DFT results

Task: estimate the r²SCAN result for RuO2 (space group P42/mnm) (-1% uniaxial strain along [001]).
Answer: resistivity times mean free path, ρλ (along c) 13.76 10⁻¹⁶ Ω m², energy relative to the unstrained cell 1.452 meV/atom and uniaxial stress, positive in tension -4.256 GPa

Task: estimate the r²SCAN result for hexagonal tantalum monophosphide (TaP) (space group P-6m2, #187).
Answer: resistivity times mean free path, ρλ (along c) 37.19 10⁻¹⁶ Ω m²

Task: estimate the PBEsol result for tetragonal Ca1 Pd2 Si2 (space group I4/mmm, #139).
Answer: resistivity times mean free path, ρλ (along c) 11.71 10⁻¹⁶ Ω m²

Task: estimate the r²SCAN result for L12 ScGa3 (-2.25% isotropic strain within the (111) plane).
Answer: resistivity times mean free path, ρλ (along c) 8.673 10⁻¹⁶ Ω m², energy relative to the unstrained cell 8.763 meV/atom and mean in-plane stress, positive in tension -3.710 GPa

Q: What does r²SCAN give for tetragonal C2 Nb1 Zr1 (space group P4/mmm, #123) (1:1 superlattice)?
A: The resistivity times mean free path, ρλ (along c) is 9.249 10⁻¹⁶ Ω m².

Task: estimate the r²SCAN result for hexagonal Cu1 In2 Ni3 (space group P-6m2, #187).
Answer: resistivity times mean free path, ρλ (along c) 10.61 10⁻¹⁶ Ω m²

Task: estimate the r²SCAN result for trigonal C1 N2 Nb1 W2 (space group P3m1, #156).
Answer: resistivity times mean free path, ρλ (along c) 17.82 10⁻¹⁶ Ω m²

Task: estimate the r²SCAN result for TaTi2C3 (space group P-3m1) (on the lattice of ZrTi2C3).
Answer: resistivity times mean free path, ρλ (along c) 12.12 10⁻¹⁶ Ω m²

Task: estimate the LDA result for hexagonal beryllium (Be) (space group P6_3/mmc, #194) (uniaxial [0001] strain of -2.4%).
Answer: resistivity times mean free path, ρλ (along c) 22.10 10⁻¹⁶ Ω m²

Q: What does r²SCAN give for tetragonal Al1 Mo3 Ru2 (space group P4/mmm, #123) (same cell size and shape as Ta3Ru2Al)?
A: The resistivity times mean free path, ρλ (along c) is 40.64 10⁻¹⁶ Ω m².

Q: What does WC give for rock-salt scandium monoarsenide (+2.4% isotropic strain within the (001) plane)?
A: The resistivity times mean free path, ρλ (along c) is 38.28 10⁻¹⁶ Ω m².

Task: estimate the PBEsol result for tetragonal Hf1 N3 Nb1 Ti1 (space group I4mm, #107) (same cell size and shape as HfZrTiN3).
Answer: resistivity times mean free path, ρλ (along c) 37.78 10⁻¹⁶ Ω m²

Q: What does r²SCAN give for hexagonal Sr1 Zn5 (space group P6/mmm, #191) (same cell size and shape as SrAg5)?
A: The resistivity times mean free path, ρλ (along c) is 11.88 10⁻¹⁶ Ω m².

Q: What does r²SCAN+D3(BJ)-ATM give for tetragonal Ge1 Hf2 (space group I4/mcm, #140)?
A: The resistivity times mean free path, ρλ (along c) is 10.81 10⁻¹⁶ Ω m².

Q: What does r²SCAN give for tetragonal Nb1 Ru3 Ti2 (space group P4/mmm, #123)?
A: The resistivity times mean free path, ρλ (along c) is 26.39 10⁻¹⁶ Ω m².

Q: What does PBEsol give for φ-AgIn2 (-0.5% isotropic strain within the (001) plane)?
A: The resistivity times mean free path, ρλ (along c) is 9.808 10⁻¹⁶ Ω m² and the mean in-plane stress, positive in tension is -0.687 GPa.

Q: What does PBEsol give for tetragonal iridium(IV) oxide (IrO2) (space group P4_2/mnm, #136) (+2.4% isotropic strain within the (001) plane)?
A: The resistivity times mean free path, ρλ (along c) is 16.76 10⁻¹⁶ Ω m², the energy relative to the unstrained cell is 16.76 meV/atom and the mean in-plane stress, positive in tension is 10.18 GPa.

Q: What does PBEsol give for Ti2HfC2N (space group I4mm) (on the lattice of Ti2VC2N)?
A: The resistivity times mean free path, ρλ (along c) is 10.80 10⁻¹⁶ Ω m².

Q: What does WC give for hexagonal WC (space group P-6m2)?
A: The resistivity times mean free path, ρλ (along c) is 27.89 10⁻¹⁶ Ω m².

Task: estimate the r²SCAN result for W2Al3 (space group I4/mmm) (on the lattice of Ru2Al3).
Answer: resistivity times mean free path, ρλ (along c) 10.35 10⁻¹⁶ Ω m²

Task: estimate the PBE result for rock-salt hafnium(IV) carbide (uniaxial [001] strain of -1.5%).
Answer: resistivity times mean free path, ρλ (along c) 27.64 10⁻¹⁶ Ω m², energy relative to the unstrained cell 4.346 meV/atom and uniaxial stress, positive in tension -7.596 GPa

Task: estimate the PBEsol result for tetragonal Ge1 Si1 Ta1 (space group P4/nmm, #129) (same cell size and shape as WGeSi).
Answer: resistivity times mean free path, ρλ (along c) 15.29 10⁻¹⁶ Ω m²

Task: estimate the r²SCAN result for trigonal C1 N2 Ti2 V1 (space group P3m1, #156).
Answer: resistivity times mean free path, ρλ (along c) 10.85 10⁻¹⁶ Ω m²

Task: estimate the PBEsol result for tetragonal Mo1 Ta1 Ti1 (space group I4mm, #107).
Answer: resistivity times mean free path, ρλ (along c) 11.33 10⁻¹⁶ Ω m²